Simulation summary

orthorhombic ordered ZnI2.5Cl0.5 (space group Pmma, #51) by r²SCANh => V/N 39.6 A^3/atom
orthorhombic Pd2Au3 (space group Cmcm, #63) by DFT (r2SCAN) => V/N 16.4 A^3/atom
tetragonal Rh2Zn3 (space group I4/mmm, #139) by DFT (r2SCAN) => V/N 13.4 A^3/atom
orthorhombic NaC4 (space group Immm, #71) by DFT (r2SCAN) => V/N 15.8 A^3/atom
monoclinic Gd2Y2O4TeF2 (space group P21/c, #14) by DFT (r2SCAN) => V/N 16.7 A^3/atom
Li7I8 (space group Cm) by r²SCAN+D4 => V/N 28.8 A^3/atom
Bi2Ti2O7 (space group P41) by r²SCANh => V/N 12.9 A^3/atom
monoclinic ordered Mg0.25Cd0.5Zn0.25Sb (space group Pc, #7) by DFT (r2SCAN) => V/N 27.9 A^3/atom